First-principles data

According to GGA-PBEsol, a neutral vacancy on the O sublattice (VO) (site 2 of 4) in Ti2PbSrO6 [#38] (30-atom supercell, elemental reference states) has a defect formation energy of 4.82 eV.
According to rSCAN, a neutral native Au interstitial (Au_i) in Au2SrO4 [#88] (28-atom supercell, elemental reference states) (remark: doubtful: it includes the strain energy of another functional's geometry) has a defect formation energy of 4.92 eV.
At the PET-OMat-S+D3(BJ) (machine-learned potential) level, a neutral Li interstitial defect (Li_i) in BSbO4 [#82] (24-atom supercell, elemental reference states) shows a defect formation energy of -2.74 eV.
At the r²SCAN level, a neutral vacancy on the C sublattice (VC) (site 2 of 2) in tin carbide [#186] (32-atom host supercell, C-rich regime) shows a defect formation energy of 0.79 eV.
According to revPBE+D3(BJ), a neutral Ga-on-Sb antisite in InGaAsSb [R3m] (28-atom cell, from the pure elements) (remark: doubtful: it includes the strain energy of another functional's geometry) has a defect formation energy of 1.38 eV.
According to optB88-vdW, a neutral Se vacancy (site 4 of 4) in WSeTe [P3m1] (36-atom cell, from the pure elements) (remark: doubtful: it includes the strain energy of another functional's geometry) has a defect formation energy of 3.11 eV.
According to PET-OMat-S (machine-learned potential), a neutral Hf vacancy in HfTiN2 [P-6m2] (36-atom cell, from the pure elements) has a defect formation energy of 3.33 eV.
At the DFT-LDA level, a neutral vacancy on the Cs sublattice (VCs) in Pb2CsBr5 [#140] (32-atom supercell, elemental reference states) shows a defect formation energy of 5.01 eV.
According to SevenNet-l3i5 (machine-learned potential), a neutral vacancy on the Cr sublattice (VCr) in CrTiC2 [#166] (28-atom supercell, elemental reference states) has a defect formation energy of 4.06 eV.
According to MACE-MPA-0 (machine-learned potential), a neutral Ge vacancy in beta-Ge3N4 [P63/m] (28-atom cell, Ge-rich) has a defect formation energy of 8.64 eV.
According to GGA-PBE, a neutral P vacancy (site 8 of 10) in Al2In2GaP5 [Pm] (40-atom cell, from the pure elements) has a defect formation energy of 2.82 eV.
According to PET-OMAD-S (machine-learned potential), neutral Y on the Sc site (YSc) in InSc2Y2N5 [#12] (30-atom supercell, elemental reference states) has a defect formation energy of 0.46 eV.